Computed values

GGA-PBEsol run on LiPF6 in R-3, no. 148, neutral Li self-interstitial (Li_i), under +3% of biaxial strain in the (0001) plane (on the ordered crystal's own axes), 32-atom cell, from the pure elements (remark: doubtful: it includes the strain energy of another functional's geometry) finished: formation energy E_f = 0.35 eV
GGA-PBE run on ZrN in P6_3/mmc, no. 194, neutral H at an interstitial site (H_i), 36-atom cell finished: density of electronic states g(E) within roughly 0.4 eV on either side of the Fermi level = 0.259 states/eV per atom
GGA-PBEsol run on (001) rock-salt MgS surface in Fm-3m, no. 225, 12.9 Å film finished: surface formation energy = 0.50 J/m2
GGA-PBE run on Al2BPAs2 in I-4m2, no. 119 finished: atomic volume = 19.4 Å³ per atom
GGA-PBEsol run on (100) MnNaSb surface in P4/nmm, no. 129, 6.5 Å film (remark: not the ground state) finished: work function φ = 3.16 eV
LAK run on NbSiC2 in P3m1, no. 156, Nb-site W (WNb) (site 1 of 2), 1 in 8 finished: density of electronic states g(E) within roughly 0.4 eV on either side of the Fermi level = 0.288 states/eV per atom
GGA-PBEsol run on (101) CuO surface in P4_2/mmc, no. 131, 7.6 Å film finished: surface formation energy = 0.75 J/m2
PW91 run on cubic K3Sb in Fm-3m, (110) surface, 11.9 Å film finished: VBM depth below vacuum = 2.66 eV [observed: K3Sb (phase not stated): ionisation energy = 2.6 eV (film, photoelectric threshold energy, photoemission threshold)]
GGA-PBE run on (010) TlYGe surface in Cmcm, no. 63, 20.7 Å film finished: work function φ = 3.46 eV
GGA-PBEsol run on C54 TiSi2 in Fddd, (001) surface, 6.4 Å film finished: density of electronic states g(E) within roughly 0.2 eV on either side of the Fermi level = 0.875 states/eV per atom
GGA-PBEsol run on Bi2O2S in I4/mmm, no. 139, O-site N (NO), 1 in 10 (remark: doubtful) finished: net magnetic moment of the simulation cell (spin only) = 1 Bohr magnetons
GW (G0W0 from PBE) run on Li3Cl2Br in I4/mmm, no. 139 finished: calculated E_g = 8.19 eV